Calculations on GaN (P63mc) with Cd on 6.25% of the Ga sites (2.7×10²¹ cm⁻³) (periodic array of neutral dopants, at the undoped r2SCAN lattice, no spin-orbit coupling) with TASK on r²SCAN geometries (remark: not checked against measurements; its carriers are neither clearly free nor bound; the valence band edge is ill-defined) yield a theoretical mean in-gap impurity-band position ⟨E_IB⟩ − E_VBM (minority spin) of 0.37 eV, a theoretical low-energy edge of the spin-minority impurity band (IB) in the forbidden gap, measured from the VB top of -0.05 eV, a theoretical top of the spin-down (minority) in-gap impurity band, referenced to the valence band top of 0.66 eV, a filling fraction of the minority-spin dopant-induced band in the bandgap of 19 %, a Cd character of the minority-spin in-gap impurity band of 16 % and a projection of the spin-down (minority) in-gap impurity band onto the atoms adjacent to Cd of 63 %.
With r²SCAN+rVV10, we obtain for HCHO on an a-SiO2 surface with an OH density of 4.1 nm⁻² (undissociated, 0.69 molecules/nm²) (remark: this method missed its lab check; one small patch, and a learned potential made the glass; the surface is metastable, as it has a lower form; at best metastable, as a reacted form is lower in r2SCAN+rVV10) an energy of adsorption, negative when adsorption is favorable of -0.72 eV.
Calculations on the O-site F dopant in a-InGaZnO4 (fluorine incorporated as fluoride, binding three indium atoms at 2.13, 2.28 and 2.45 Å, defect charge +1) with r2SCAN (remark: a learned potential made the glass) yield a highest harmonic vibrational frequency of the defect atoms (host fixed) of 380 cm⁻¹ and a Bader charge on that F atom of -0.80 e.
Calculations on the gas-phase silylation ZrF4 + SiH4 → Zr(SiH3)F3 + HF with ωB97M-V//ωB97X-D3(BJ) (remark: not checked against measurements; the saddle lies below the separated products) yield an enthalpy of activation at 298 K (singlet pathway, from separated reactants) of 203.9 kJ/mol.
With harmonic transition-state theory on optB88-vdW//rev-vdW-DF2, we obtain for the reaction Co(CH3C(O)CHC(CH2)O)* → Co* + CH3C(O)CHC(CH2)O* on Co/Si-terminated CoSi(100) (remark: the same calculation in rev-vdW-DF2 missed its lab check on barriers; DFT didn't follow the whole path) a lg(k_fwd/s⁻¹) at 200 °C of 0.7, a lg(k_fwd/s⁻¹) at 300 °C of 2.9, a lg(k_fwd/s⁻¹) at 400 °C of 4.5 and a 300 °C reverse rate constant per site at unit coverages, log10(k/s⁻¹) of 6.1.
With ωB97M-V/SMD//B3LYP-D4 with no outer waters, we obtain for the aqueous conversion of [Sc(OH)4(H2O)2]⁻ (distorted octahedral, singlet) to [Sc(OH)4(H2O)]⁻ (trigonal bipyramidal, singlet) (balanced with H2O(l)) (remark: not checked against measurements) a Gibbs energy change under standard-state conditions at 25 °C of -15.8 kJ/mol.
With r2SCAN, we obtain for an O atom (bonded to 2 In and 2 Zn at 1.96 to 2.52 Å) in amorphous In-Zn oxide (In:Zn = 2:1) (defect-free, quenched sample 2) (remark: such values missed their lab check; a learned potential made the glass) an oxygen-17 quadrupolar coupling C_Q of 2.71 MHz and an asymmetry η_Q of the quadrupole coupling tensor of 0.43.
With ωB97M-V//ωB97X-D3(BJ), we obtain for the gas-phase dissociation Ta(NtBu)(OH) → Ta(OH) + NtBu (remark: not checked against measurements; spin-contaminated) a bond dissociation energy (BDE) at 0 K of 5.96 eV.
Calculations on atomic N on the Al-terminated Al3Ta(110) surface (1.4 N atoms/nm², most stable site) with rev-vdW-DF2 (remark: this method missed its lab check on pure metals) yield an adsorption energy for NH3(g) + * → N* + 3/2 H2(g) (negative if exothermic) of -0.03 eV.
Calculations on Pd7P3 (R-3, no. 148) (r²SCAN geometry) with LAK + Boltzmann transport with a constant relaxation time (remark: the same calculation in r2SCAN missed its lab check on Hall coefficients for a constant mean free path; the mean Hall coefficient's sign depends on the scattering that is assumed) yield an ordinary Hall coefficient for B ∥ a and ω_cτ ≪ 1 at 295 K (R_H < 0 for electrons) of -5.22 ×10⁻¹⁰ m³/C, an ordinary Hall resistivity per unit field ρ_H/B at 295 K for weak B along c (negative for electron-like conduction) of -3.33 ×10⁻¹⁰ m³/C and a directionally averaged low-field Hall coefficient R_0 at T = 295 K of -4.59 ×10⁻¹⁰ m³/C.
Calculations on Mg-Ta co-doped wurtzite GaN with 25% Mg and 12.5% Ta on the cation sites (stress-free, Ga30Mg12Ta6N48 SQS supercell, one configuration, monodomain) with r2SCAN (remark: the same calculation in r2SCAN+rVV10 missed its lab check) yield a piezoelectric strain coefficient d33 of 6.3 pm/V, a piezoelectric strain coefficient d31 of -2.5 pm/V, a piezoelectric strain coefficient d15 of -2.9 pm/V and a d33,f (clamped film, along c) of 4.45 pm/V.
Calculations on O_i–H_i in bixbyite In2O3 (Ia-3, no. 206) (charge 0, spin 1/2, about C1 symmetry, nucleus: O with 4 In at 2.16 to 2.22 Å, 2.52 Å from the atom with the most spin) with r²SCAN on HSE06 geometries (remark: this charge is never the stable one; in a test radical the isotropic part was over 25% off the all-electron value) yield a Fermi contact hyperfine coupling a_iso of ¹⁷O of -26.7 MHz and a ¹⁷O anisotropic HFCC A_aniso (A∥ = A_iso + 2A_aniso) of -19.3 MHz.